## B2 ScAg (Pm-3m)
PBEsol results
density of states within about 0.2 eV of the Fermi energy: 0.826 states/eV per atom
shear modulus (VRH average): 34.57 GPa
Young's modulus (Voigt–Reuss–Hill average): 92.16 GPa
elastic modulus C11: 119.3 GPa
elastic modulus C12: 78.33 GPa
elastic modulus C44: 49.06 GPa

## TiV2WN4 (Pmm2), +1.6% biaxial strain in the (001) plane
WC results
remark: doubtful
density of states within about 0.2 eV of the Fermi energy: 0.137 states/eV per atom